Simulation summary

Within r2SCAN meta-GGA, RbC2N3 (P21/c) is found to have a nearest neighbours (C–N) of 1.18 Å and a nearest neighbours (Rb–N) of 2.95 Å.
NiF3 (C2/m) was studied in r2SCAN+U+rVV10, where its nearest neighbours (Ni–F) equals 1.79 Å.
Within r2SCAN meta-GGA, La1 O8 Rb3 Sb2 (P-3m1) is found to have a nearest neighbours (Sb–O) of 1.84 Å, a nearest neighbours (La–O) of 2.39 Å and a nearest neighbours (Rb–O) of 2.60 Å.
C1 La1 Mo1 Si2 W1 (Pmmm) was studied in r2SCAN meta-GGA, where its nearest neighbours (W–C) equals 2.11 Å, its nearest neighbours (Mo–C) equals 2.12 Å, its nearest neighbours (Si–Si) equals 2.46 Å and its nearest neighbours (La–C) equals 2.74 Å.
Ga1 Mo3 Te3 (P6_3/m) was studied in r2SCAN+rVV10, where its nearest neighbours (Mo–Mo) equals 2.63 Å, its nearest neighbours (Mo–Te) equals 2.82 Å and its nearest neighbours (Ga–Te) equals 3.36 Å.
Within r2SCAN+U, Cl1 Mn1 O6 Se2 Sm1 (P-1) is found to have a nearest neighbours (Se–O) of 1.70 Å, a nearest neighbours (Mn–O) of 2.16 Å, a nearest neighbours (Sm–O) of 2.36 Å and a nearest neighbours (Mn–Cl) of 2.65 Å.
Within r2SCAN meta-GGA, Ti5Ni6Al (Immm) is found to have a nearest neighbours (Ni–Al) of 2.46 Å, a nearest neighbours (Ti–Ni) of 2.49 Å and a nearest neighbours (Ti–Ti) of 2.71 Å.
Sc3Zr3Al2 (Pmmm) was studied in r2SCAN meta-GGA, where its nearest neighbours (Zr–Al) equals 3.09 Å, its nearest neighbours (Sc–Sc) equals 3.10 Å and its nearest neighbours (Sc–Zr) equals 3.10 Å.
Within r2SCAN meta-GGA, Ba2 O5 Sb1 (Pnma) is found to have a nearest neighbours (Sb–O) of 1.94 Å and a nearest neighbours (Ba–O) of 2.68 Å.
Within r2SCAN+rVV10, As2 Sn1 Te4 (R-3m) is found to have a nearest neighbours (As–Te) of 2.84 Å and a nearest neighbours (Sn–Te) of 3.10 Å.
N2 O1 Zr2 (P1) was studied in r2SCAN meta-GGA, where its nearest neighbours (Zr–N) equals 2.09 Å and its nearest neighbours (Zr–O) equals 2.11 Å.
Within r2SCAN meta-GGA, Bi2 F1 In1 O4 (C2/m) is found to have a nearest neighbours (In–O) of 2.20 Å, a nearest neighbours (Bi–O) of 2.25 Å and a nearest neighbours (Bi–F) of 2.60 Å.
Bi1 Na4 S8 Y3 (R-3m) was studied in r2SCAN meta-GGA, where its nearest neighbours (Y–S) equals 2.76 Å, its nearest neighbours (Bi–S) equals 2.81 Å and its nearest neighbours (Na–S) equals 2.88 Å.
Within r2SCAN meta-GGA, Au1 Ga2 Pd8 (Immm) is found to have a nearest neighbours (Pd–Ga) of 2.55 Å, a nearest neighbours (Pd–Pd) of 2.70 Å and a nearest neighbours (Pd–Au) of 2.74 Å.
Mg3 Pt12 Ru1 (P4/mmm) was studied in r2SCAN meta-GGA, where its nearest neighbours (Mg–Pt) equals 2.76 Å, its nearest neighbours (Pt–Pt) equals 2.77 Å and its nearest neighbours (Ru–Pt) equals 2.77 Å.
Hf3Pd2ZnAl3 (P-62m) was studied in r2SCAN meta-GGA, where its nearest neighbours (Zn–Al) equals 2.55 Å, its nearest neighbours (Pd–Al) equals 2.65 Å and its nearest neighbours (Hf–Zn) equals 2.81 Å.
Within r2SCAN+rVV10, Bi1 La3 Pt1 (Cmcm) is found to have a nearest neighbours (La–Pt) of 2.84 Å and a nearest neighbours (La–Bi) of 3.43 Å.
Cl1 F4 Ge2 (P1) was studied in r2SCAN meta-GGA, where its nearest neighbours (Ge–F) equals 1.76 Å and its nearest neighbours (Ge–Cl) equals 2.30 Å.
InTi2Br8 (C2/m) was studied in r2SCAN+U+rVV10, where its nearest neighbours (Ti–Br) equals 2.36 Å and its nearest neighbours (In–Br) equals 2.92 Å.
Cr2 Ir1 Rh6 (C2/m) was studied in r2SCAN meta-GGA, where its nearest neighbours (Cr–Rh) equals 2.62 Å, its nearest neighbours (Cr–Ir) equals 2.65 Å and its nearest neighbours (Rh–Rh) equals 2.65 Å.
Within r2SCAN+rVV10, C11H6O3 (C2/c) is found to have a nearest neighbours (C–H) of 1.08 Å, a nearest neighbours (C–O) of 1.22 Å and a nearest neighbours (C–C) of 1.35 Å.
Within r2SCAN meta-GGA, Cu1 K1 Ni1 Se3 (P2_1/m) is found to have a nearest neighbours (Ni–Se) of 2.38 Å, a nearest neighbours (Cu–Se) of 2.42 Å and a nearest neighbours (K–Se) of 3.33 Å.
Within r2SCAN+rVV10, Br2 Hf1 I4 In2 (C2/m) is found to have a nearest neighbours (Hf–Br) of 2.57 Å, a nearest neighbours (Hf–I) of 2.85 Å and a nearest neighbours (In–Br) of 3.47 Å.
Mg5Au4Ga4 (I4/m) was studied in r2SCAN meta-GGA, where its nearest neighbours (Au–Ga) equals 2.66 Å and its nearest neighbours (Mg–Au) equals 2.70 Å.
Within r2SCAN meta-GGA, Ca1 Pt1 Sc1 (Pnma) is found to have a nearest neighbours (Sc–Pt) of 2.72 Å and a nearest neighbours (Ca–Pt) of 3.13 Å.
LaCuMgS3 (P21/m) was studied in r2SCAN meta-GGA, where its nearest neighbours (Cu–S) equals 2.31 Å, its nearest neighbours (Mg–S) equals 2.54 Å and its nearest neighbours (La–S) equals 2.89 Å.
Ca1 Cu4 Ga2 O14 Sr4 Y1 (C2) was studied in r2SCAN meta-GGA, where its nearest neighbours (Ga–O) equals 1.84 Å, its nearest neighbours (Cu–O) equals 1.90 Å, its nearest neighbours (Y–O) equals 2.37 Å, its nearest neighbours (Ca–O) equals 2.41 Å and its nearest neighbours (Sr–O) equals 2.45 Å.
Within r2SCAN meta-GGA, As3 Ni2 (R-3c) is found to have a nearest neighbours (Ni–As) of 2.33 Å.
Within r2SCAN meta-GGA, Al1 Co5 Y12 (Immm) is found to have a nearest neighbours (Co–Co) of 2.15 Å, a nearest neighbours (Y–Co) of 2.79 Å and a nearest neighbours (Y–Al) of 3.35 Å.
Within r2SCAN meta-GGA, Mo2 Ta2 W3 (C2/m) is found to have a nearest neighbours (W–Mo) of 2.74 Å and a nearest neighbours (Ta–W) of 2.76 Å.
Within r2SCAN meta-GGA, VRh4Al5 (P4/mmm) is found to have a nearest neighbours (Rh–Al) of 2.58 Å and a nearest neighbours (V–Al) of 2.67 Å.
Cs1 Fe1 Se3 Ti1 (P2_1/m) was studied in r2SCAN+rVV10, where its nearest neighbours (Fe–Se) equals 2.40 Å, its nearest neighbours (Ti–Se) equals 2.53 Å and its nearest neighbours (Cs–Se) equals 3.51 Å.